Simulation summary

When H_i near the Al2O3/GaN(0001) interface (depth 2.0 Å in amorphous Al2O3 from interface 2 (N-polar (000-1) GaN/a-Al2O3), q = +1: bonded to 1 O, q = -1: bonded to 2 Al) is calculated with HISS (remark: one site in one model; one charge is only metastable; the same calculation in HSE06 missed its lab check), the transition level above valence band of GaN (+1/0) is 4.64 eV. When V_O defect in the interface region of SiO2 on GaN(1-100) (z = 0.7 Å into a-SiO2 (z = 0 at interface 2), bonding neighbors: 1 Ga, 1 Si) is calculated with HISS (remark: one site in one model; a metastable level in HSE06; not converged with the cell's size; the same calculation in HSE06 missed its lab check), the transition level above valence band of GaN (+2/+1) is 2.25 eV and the transition level above valence band of GaN (+1/0) is 1.44 eV. We ran r2SCAN on an N vacancy near the interface of Si3N4 on the polar faces of GaN (5.3 Å into the amorphous Si3N4 from interface 2, the N face, (000-1), of GaN against Si3N4, at a site bonded to 3 Si) (remark: one site in one model; the glass itself may hold the carrier; includes a wider rearrangement of the stack; the defect moves or rebonds away from this site; the same calculation in HSE06 missed its lab check) and found that its transition level above valence band of GaN (+1/0) is 1.61 eV. We ran TASK on a vacant N site close to the coherent, pseudomorphic Al0.25Ga0.75N/GaN(0001) interface (1.0 Å deep in Al0.25Ga0.75N, from interface 1 (Ga-polar (0001) GaN against Al0.25Ga0.75N), 4-fold Ga coordinated) (remark: one site in one model; the same calculation in HSE06 missed its lab check) and found that its transition level above valence band of GaN (+3/+1) is 0.00 eV, its transition level above valence band of GaN (+1/0) is 2.73 eV and its transition level above valence band of GaN (0/-1) is 2.77 eV.